r2SCAN meta-GGA predicts that CHf2S MAX phase (space group P6_3/mmc) has a field gradient Vzz (S) of 3.21 ×10²¹ V/m², a field gradient's asymmetry (S) of 0.00, a quadrupole coupling size (S) of 5.39 MHz and a highest NQR line (S) of 2.70 MHz.
r2SCAN meta-GGA predicts that Al3CoGe2Mg3 (space group P-62m) has a unscreened plasma energy of free electrons of 4.75 eV, a least unscreened plasma energy over polarisations of 2.86 eV, a lowest plasmon of 16.05 eV, a sunlight absorbed by an opaque piece of 41 %, a daylight through a 10 nm film of 12 % and a width of hyperbolic range of 0.34 eV.
r2SCAN meta-GGA gives MgSc3Zn4 (space group I4/mmm) a colour CIELAB (L*) of 74, a colour CIELAB (a*) of 0.00, a colour CIELAB (b*) of -3 and a colour CIELAB (C*) of 3.
r2SCAN+U predicts that O8Sr2V3 (space group C2/m) has a magnetisation of 0.21 T.